DFT results

* amorphous InGaZnO4 (cooled at 270 K/ps), O atom (bonded to 2 In and 1 Ga; 3.04 Å from the defect) at interstitial H (charge -1; as a hydroxyl; nearest metals Ga at 2.3 Å, Ga at 2.8 Å, In at 3.3 Å, In at 3.3 Å and In at 3.6 Å): DFT-r2SCAN (remark: not checked against measurements; a learned potential made the glass; metals trap two of the electrons, and in HSE06 such forms are almost never as stable as charge +1; without the cell's charged background, about 0.2 eV higher per unit of positive charge; with the core hole its sign may differ) initial-state O 1s core-level shift (CLS) from the mean O binding energy in the defect-free film -0.26 eV, initial-state contribution to the O 1s binding energy shift, referenced to the same atom with no defect present 0.01 eV